Calculations on Ti8Sn2Te (C2/m) with r2SCAN yield a number of electrons in occupied 3d states per Ti atom of 3.0, a titanium 3d band centre (filled states only, Fermi level at zero) of -1.36 eV, a number of electrons in occupied 5s states per Sn atom of 1.4, a tin 5s band centre (filled states only, Fermi level at zero) of -8.23 eV, a number of electrons in occupied 5p states per Sn atom of 3.3 and a tin 5p band centre (filled states only, Fermi level at zero) of -3.06 eV.